Simulation summary

- HCl adsorbed on Si-terminated tetragonal WSi2(112) precovered with 12.1 F per nm², 1.24 nm² cell: rev-vdW-DF2 (remark: the surface itself rearranges; the layer has a lower arrangement that the search missed; the search may have missed a lower arrangement of the layer; may include a further rebuilding of the surface) Cl-H bond length within the adsorbate 1.29 Å
- (CH3)2NNH2 adsorbed on Mo(110) precovered with 1.7 PhEt per nm², 1.75 nm² cell, PhEt: ethylbenzene: rev-vdW-DF2 (remark: this method missed its lab check on clean surfaces; the search may have missed a lower arrangement of the layer) adsorption energy (negative if bound) -1.30 eV
- a-Ga2O3, reaction Ga-O + NH3 → Ga-NH2 + H-O of one molecule with one Ga-O bond, 3-bond average, typical sites: r²SCAN+rVV10 (remark: this method missed its lab check on reaction energies; a learned potential made the glass; the search is unsure in glasses with a metal; at some sites the attacked bond doesn't fully break; at some sites it includes a lasting rearrangement of the glass) reaction energy (from the free gas and the empty glass, negative if favourable) 0.97 eV
- Ta (Im-3m), vacancy-assisted potassium migration, substituting for Ta, as a complex with a vacant Ta site: PBEsol on r²SCAN geometries (remark: not checked against measurements) migration barrier (in all three dimensions) 1.46 eV, top of the highest hop in which the guest moves (above the lowest guest-vacancy pair) 1.46 eV
- CH3O on Cp-precovered Rh(211) (1.7 Cp/nm²), in-plane cell area 1.78 nm²: rev-vdW-DF2 (remark: this method missed its lab check on clean surfaces; the search may have missed a lower arrangement of the layer; the clean surface's cell may differ in width) change in adsorption energy from the clean surface (positive if weaker) 0.05 eV
- hydroxylated α-Al2O3(0001) surface with 15.3 bridging OH groups per nm², Cl atom (in Cl2Sb; bonded to Sb; accepting an H bond from O; one of 2 alike) of the adsorbed product of the step O-H* + SbCl3 → O-SbCl2* + HCl, θ = 0.73 nm⁻²: PBEsol ΔSCF on r²SCAN+rVV10 geometries (remark: its lab check passed, but had no case like this; the product may have lower forms; less sure, as electrons probably drifted into a level that the hole pulls down) core-level Cl 2p3/2 binding energy (from the vacuum level of the adsorbate-free surface, calibrated to one measured line) 202.64 eV
- amorphous 2:1:1 indium-gallium-zinc oxide, Zn atom (neighbours O at 1.94, 2.06 and 2.13 Å; H at 1.61 Å; nearest metal Zn at 2.83 Å; 1.61 Å from the defect) at an O vacancy with one H 2.1 Å away (charge -1; as H on metal; the missing O was bonded to 2 Ga and 1 Zn; the metals nearest to the vacant site are Ga at 1.6 Å, Zn at 1.9 Å, Ga at 1.9 Å, Ga at 2.7 Å and Zn at 3.4 Å): HSE06 ΔSCF on r²SCAN geometries (remark: not checked against measurements; a learned potential made the glass; it may ionize in a larger cell; metals trap two of the electrons, and in HSE06 such forms are almost never as stable as charge +1; without the cell's charged background, about 0.2 eV higher per unit of positive charge) core-level Zn 2p binding-energy shift (relative to its element's mean in the defect-free film) 0.39 eV
- As-vacancy defect near the interface of pseudomorphically strained In0.5Al0.5As on In0.5Ga0.5As(001), 6.6 Å into the In0.5Ga0.5As from interface 1, at a site bonded to 2 Ga + 2 In, Fermi level at the VBM of In0.5Ga0.5As, against grey As: HISS (remark: one site in one model; the defect moves or rebonds away from this site; not converged with the cell's size; not checked against measurements) formation energy (charge -3) 6.81 eV
- reaction Ir(C2H4)2(acac)* → Ir(C2H4)2* + acac* on Ir(211) precovered with 4.4 Al per nm², 1.82 nm² cell, acac: acetylacetonate: RPBE//rev-vdW-DF2 (remark: the barrier may be far too high, as the path may not begin at the reactant's lowest pose; no saddle was found on the path) energy of the proposed path's top relative to the gas-phase reactant -0.75 eV
- post-reaction complex of the ligand exchange RhF6 + BCl3 → RhClF5 + BCl2F in the gas phase, quartet PES: PBE0-D3(BJ)//ωB97X-D3(BJ) (remark: not checked against measurements) enthalpy at 298 K relative to the separated reactants -216.7 kJ/mol
- amorphous SiO2 on an amorphous InGaZnO4 substrate (structural model 2), added N atom (bonded to 1 O at 1.45 Å, 1 Ga at 1.91 Å, 1 Zn at 1.96 Å and 1 In at 2.17 Å; 2.2 Å into the amorphous InGaZnO4 from the interface) at an O vacancy with added N (charge +1; 2.2 Å into the amorphous InGaZnO4 from the interface) in a stack: r²SCAN ΔSCF on HSE06 geometries (remark: atoms' shifts narrowly missed their lab check; one small model of the interface; includes a wider rearrangement of the stack; atoms move off their sites) core-level N 1s binding energy (from the valence band maximum of amorphous InGaZnO4, calibrated to one measured line) 396.93 eV
- SiO2/4H-SiC(1-100), C atom (bonded to 1 C at 1.34 Å and 3 Si at 1.96 to 1.99 Å; bonded to the added C; 0.2 Å into the 4H-SiC from the interface) at interstitial C (charge +1; spin moment 1 μB; 1.1 Å into the amorphous SiO2 from the interface) in a stack: r²SCAN ΔSCF on HSE06 geometries (remark: atoms' shifts narrowly missed their lab check; one small model of the interface; the mean of any spin-split line; includes a wider rearrangement of the stack; atoms move off their sites) core-level C 1s binding-energy shift (relative to the same atom without the defect) 1.28 eV
- Pt (Fm-3m), iron as a solute on the (111) face, unreconstructed stepped (332) surface, 12.8 Å wide terraces, close-packed B steps with triangular microfacets, one step-edge Pt replaced by Fe every 8.3 Å along the edge: PBEsol magnetic moment of Fe 3.3 μB
- a-In-Ga-O (cation ratio In:Ga = 3:1), O atom (of a hydroxyl; neighbours In at 2.18 Å (which has 6 O), In at 2.20 Å (6 O), In at 2.24 Å (6 O); H at 1.022 Å; 1.02 Å from the defect) at interstitial H (charge +1; as a hydroxyl; nearest metals In at 2.4 Å, In at 2.4 Å, In at 2.8 Å, In at 2.9 Å and In at 2.9 Å), spectrum broadened by 1 eV, photon energies calibrated using the experimental ZnO peak: r²SCAN with a full core hole (remark: not checked against measurements; a learned potential made the glass) peak cross-section of the O K-edge absorption (1st of 2 peaks) 0.80 Mb, peak cross-section of the O K-edge absorption (2nd of 2 peaks) 1.46 Mb
- splitting of Nb(CH3)* into Nb* and CH3* on Si-terminated NbSi2(10-12) precovered by 9.8 Si per square nanometre, in-plane cell area 1.53 nm²: harmonic transition-state theory on optB88-vdW//rev-vdW-DF2 (remark: the same calculation in rev-vdW-DF2 missed its lab check on clean surfaces' barriers; the surface itself rearranges) log10 of the forward rate constant in s⁻¹ (200 °C) 4.9, log10 of the forward rate constant in s⁻¹ (300 °C) 6.0, log10 of the forward rate constant in s⁻¹ (400 °C) 6.8, log10 of the backward rate constant in s⁻¹ (300 °C, per site at unit coverages) 1.2
- amorphous ZrF4, reaction Zr(C2H5)* + 3 F* → Zr vacancy + ZrF3(C2H5)(g) at a top Zr atom (originally bonded to 6 F), 1.39 nm² cell: r²SCAN+rVV10 (remark: not checked against measurements; one site of one small amorphous model) desorption energy of the etch product 3.08 eV
- single Na atom on suspended pristine graphene, 4% biaxial tension applied: rev-vdW-DF2 on r²SCAN+rVV10 geometries (remark: not checked against measurements) barrier to pass through the sheet from where it lands 12.09 eV
- zinc-blende GaAs (F-43m), vacancy–silicon complex (VGa–SiAs), charge -1, spin 1/2, about Cs symmetry, nucleus: Si with 3 Ga at 2.40 Å, part of the defect, 4.15 Å from the atom with the most spin: PBEsol on HSE06 geometries (remark: this charge is never the stable one; not a gapped ground state in this method) net spin on the atom (in its Voronoi cell) 0.010 electrons
- 4H-SiC (P63mc), complex formed by a vanadium-on-silicon substitution and an arsenic-on-silicon substitution, hk configuration on Si sites, total magnetic moment 0 μ_B for q = +2 and 1 μ_B for q = +1: r2SCAN (remark: the pair isn't bound at some charges) mass-weighted displacement ΔQ between the charge states (+2/+1) 0.62 amu^½ Å, largest displacement of an atom between the charge states (+2/+1) 0.06 Å
- a-In-Ga-O (cation ratio In:Ga = 2:1), O atom (bonded to 2 In and 2 Ga; 3.95 Å from the defect) at interstitial H (charge +1; as a hydroxyl; nearest metals In at 2.4 Å, In at 2.4 Å, In at 2.7 Å, Ga at 2.7 Å and Ga at 2.9 Å): HSE06 on r²SCAN geometries (remark: such values missed their lab check; a learned potential made the glass) quadrupole coupling C_Q of ¹⁷O 3.12 MHz
- InGaZnO4 in a low-density amorphous state at 5.53 g/cm³, O atom (bonded to 2 Ga and 1 Zn; 3.46 Å from the defect) at an O vacancy (charge +2; the missing O was bonded to 1 In, 1 Ga and 2 Zn; nearest metals Zn at 1.5 Å, Ga at 2.3 Å, In at 2.4 Å, Ga at 3.2 Å and Zn at 3.3 Å): HSE06 on r²SCAN geometries (remark: such values missed their lab check; a learned potential made the glass) quadrupole coupling C_Q of ¹⁷O 5.21 MHz
- α-AlF3(01-12) + 1 AlF3, reaction Al* + 3 F* + 2 CF3COOH(g) → AlF(CF3COO)2(g) + 2 HF(g) at the added Al atom (originally bonded to 5 F), surface area of 1.92 nm² per cell: ωB97M-V//r²SCAN+rVV10 (remark: r2SCAN+rVV10 missed its lab check on which materials etch) overall reaction energy per atom removed 3.26 eV
- SiO2 film on the Si(001) substrate, Si dangling bond (backed by three O) with added Br (charge 0; 2.9 Å into the amorphous SiO2 from the interface; nearest its centre are Br at 1.1 Å, Si at 1.1 Å and O at 2.2 Å) in a stack: PBEsol on HSE06 geometries (remark: atoms' shifts narrowly missed their lab check; one small model of the interface) initial-state O 1s binding-energy shift caused by the defect (one atom 4.7 Å from the defect's centre) 0.06 eV
- Si(110) terminated with one H per outermost Si atom, etch step (*Si)(*SiH)2SiI + I(g) → (*SiH)2SiI2 + *Si• (I• breaking the Si-Si back bond), surface area of 1.25 nm² per cell: transition-state theory on HSE06-D3(BJ)//r²SCAN+rVV10 (remark: this method missed its lab check on barriers; semilocal DFT tends to lower or remove radicals' barriers) log10 of the rate constant of crossing the barrier in s⁻¹ (from the adsorbed state, 25 °C) 0.0, log10 of the rate constant of crossing the barrier in s⁻¹ (from the adsorbed state, 250 °C) 5.6, log10 of the rate constant of crossing the barrier in s⁻¹ (from the adsorbed state, 600 °C) 8.6
- one N atom on suspended monolayer h-BN containing a six-atom single-ring pore edged by 6 atoms, each terminated with one H: rev-vdW-DF2 on r²SCAN+rVV10 geometries (remark: barely checked against measurements; a lower state that displaces an atom of the sheet isn't counted) binding energy (at its deepest site, against the free atom, positive if bound) 1.06 eV, energy relative to ½ N2 (at its deepest site) 4.05 eV, energy relative to an adatom on the pristine sheet (at its deepest site) -0.55 eV
- AuAl2 (Fm-3m), silver-on-gold substitution (AgAu): PBEsol on r²SCAN geometries (remark: not checked against measurements) solution energy (against bulk Ag and bulk Au) 1.29 eV
- m-HfO2, tungsten–silicon complex (WHf–SiHf), charge -1, spin 1/2, about C1 symmetry, nucleus: Hf with 7 O at 2.05 to 2.26 Å, 3.37 Å from the atom with the most spin: HSE06 (remark: hardly checked against measurements for such a metal; may be spin-contaminated; the isotropic part lacks core polarization) principal ¹⁷⁷Hf hyperfine value (smallest in size) 25.1 MHz, principal ¹⁷⁷Hf hyperfine value (middle in size) 26.6 MHz, principal ¹⁷⁷Hf hyperfine value (largest in size) 27.9 MHz
- wurtzite AlN, osmium-on-aluminum substitution (OsAl), charge -1, spin 1, about C3v symmetry, nucleus: N with 4 Al at 1.88 to 1.90 Å, 3.61 Å from the atom with the most spin, mean of 3 alike: HSE06 net p spin on the atom (in its PAW sphere) 0.004 electrons
- cubic Y2O3 (Ia-3), Ca on Y's site next to Zr on Y's site, charge 0, on the Y site with 6 O at 2.28 Å and the Y site with 6 O at 2.25 to 2.33 Å: r2SCAN Bader charge of O (mean over 2 atoms 1.4 Å from the defect's centre) -1.42 e, Bader charge of O (one atom 2.8 Å from the defect's centre) -1.46 e, Bader charge of O (mean over 2 atoms 2.9 Å from the defect's centre) -1.44 e, Bader charge of Y (one atom 3.0 Å from the defect's centre) 2.20 e, Bader charge of O (one atom 3.1 Å from the defect's centre) -1.46 e, Bader charge of O (one atom 3.2 Å from the defect's centre) -1.44 e
- second transition state (TS2) of Si–Ge bond oxidation by H2O2 in water, SiH2(GeH3)–GeH3 SiGe model cluster, 2 further explicit waters, etchant at 1 mol/L, multistep oxidation; at this point: Ge-O forms, Si-Ge breaks, O-O breaks and H transfer: B3LYP-D4/C-PCM Si-Ge distance (bond to the leaving group) 2.491 Å, magnitude of the imaginary frequency 486 cm-1
- CuAl2 (I4/mcm), free-standing 1.12 nm thick (101) film, 18 atomic layers, both faces Al-terminated and cut 0.34 Å above the next Cu layer, with 4.3 Cl atoms/nm² adsorbed in an ordered layer on the top face: r2SCAN density of states at the Fermi level (per atom of the conductor) 0.278 states/(eV atom)
- RuCp2 adsorbed on bare GaP(110), coverage 0.80 per nm², intact: r²SCAN+rVV10 net Bader charge on the adsorbate 0.06 e, vacuum level shift on adsorption -0.81 eV